r2SCAN-D4//PBE0-D3(BJ) gives the gas-phase reaction Hf(NMe2)3(OMe) → Hf(NMe2)3 + OMe (remark: not checked against measurements) a bond dissociation enthalpy, ΔH_298 of 476.3 kJ mol⁻¹.

RPBE//r2SCAN+rVV10 predicts that the reaction ZrI* + 3 F* → Zr vacancy + ZrF3I(g) at a top Zr atom (originally bonded to 6 F) on ZrF4 (β polymorph), (100) surface (surface unit cell of 1.54 nm²) (remark: not checked against measurements) has a desorption energy of the etching product of 0.42 eV.

LC-ωPBE-D3(BJ)/SMD//B3LYP-D4 predicts that Si–C bond cleavage in the low-k organosilicate cluster model Si(OH)3–CH3 by two HF molecules in aqueous solution (3 additional explicit water molecules, 1 M preassociated etchant, associative pathway) (remark: this method missed its lab check) has an activation free energy at 25 °C (largest rise from the reactants or any earlier minimum) of 169.6 kJ mol⁻¹ and a log10 of the reaction rate per bond in 1/s from the Eyring equation at 25 °C with the preassociated etchant complex at 1 M of -16.9.

RPBE gives a Si dangling bond (backed by three N) near the interface of Si3N4 on the polar faces of GaN (1.0 Å into the amorphous Si3N4 from interface 2, the N face, (000-1), of GaN against Si3N4, total charge 0, reaction: Si• + HF → Si-F + H) (remark: one path at one site in one model; the released atom ends up bonded, not free; not checked against measurements) a forward activation energy of 0.26 eV.

LAK on r2SCAN geometries gives a Ga atom (neighbours O at 1.85, 1.89, 2.04 and 2.08 Å; H at 1.63 Å; nearest metal Ga at 3.00 Å; 1.63 Å from the defect) at an O vacancy holding one H (charge -1; as H on metal; the missing O was bonded to 2 In and 2 Ga; nearest metals Ga at 1.9 Å, Ga at 2.4 Å, In at 2.5 Å, In at 2.6 Å and In at 2.7 Å) in amorphous oxide of In and Ga in the atomic ratio 1:2 (remark: such values missed their lab check; a learned potential made the glass; metals trap two of the electrons, and in HSE06 such forms are almost never as stable as charge +1) a ⁷¹Ga NMR quadrupolar coupling parameter C_Q of -20.6 MHz and an EFG asymmetry parameter η of 0.45.

ωB97M-V/SMD//B3LYP-D4 with 12 explicit outer waters predicts that the aqueous equilibrium [Ca(H2O)8]²⁺ + NO3⁻ ⇌ [Ca(NO3)(H2O)6]⁺ + 2 H2O (ligand, in any protonation state: nitrate) (remark: this method missed its lab check; the method's mean absolute error on like measurements is 1.8 log units) has a log10 of the association constant at 25 °C of 3.6 and a ΔG°_rxn(25 °C) of -20.3 kJ mol⁻¹.

LC-ωPBE-D3(BJ)/SMD//B3LYP-D4 gives H3PO4-induced splitting of Si(NH2)3-N(CH3)2 (SiCN model cluster) at its Si–N bond under aqueous conditions (extra explicit waters: 3, etchant: 1 M, mechanism: associative) (remark: this method missed its lab check; the change with temperature is unreliable; probably overstates the barrier, as another protonated group would leave first; ωB97M-V's Si-N barriers are far below those from measured etch rates) a log10 of the reaction rate per bond in 1/s from the Eyring equation at 80 °C with 1 M etchant of 5.2 and a log10 of the reaction rate per bond in 1/s from the Eyring equation at 160 °C with 1 M etchant of 6.7.

HSE06 ΔSCF on r2SCAN+rVV10 geometries predicts that a C atom (in CH3; bonded to 3 H, and to Si of the surface) of reacted AlMe3 (split into C2H6Al (on Si) and CH3 (on Si)) on bare (100)-oriented silicon surface with asymmetric dimers in a primitive (2×2) pattern (at a coverage of 0.85/nm²) (remark: not checked against measurements; other products may be lower) has a C 1s CLS (reference: C bonded to 3 H and Al in TMAl gas) of -0.57 eV.